First-principles data

## S-decorated O vacancy near the interface of amorphous Al2O3 on amorphous In3GaZn2O8, 0.4 Å from interface 1 on the amorphous In3GaZn2O8 side
HISS results
remark: one site in one model; shallow levels aren't counted; the passivant doesn't stay bonded at the defect; includes a wider rearrangement of the stack
equilibrium trap charge state with E_F at E_v of a-In3GaZn2O8: 4 e
stable charge state with the Fermi level at the conduction band minimum of a-In3GaZn2O8: 0.00 e

## V_O defect in the interface region of a-HfO2 on a-In3GaZn2O8, mixed Ga/Hf/Zn coordination (1/1/1), 0.5 Å inside a-In3GaZn2O8 from interface 1
DFT (r2SCAN) results
remark: one site in one model; shallow levels aren't counted; a lower structure may be missing
equilibrium trap charge state with E_F at E_v of a-In3GaZn2O8: 2 e
stable charge state with the Fermi level at the conduction band minimum of a-In3GaZn2O8: 0.00 e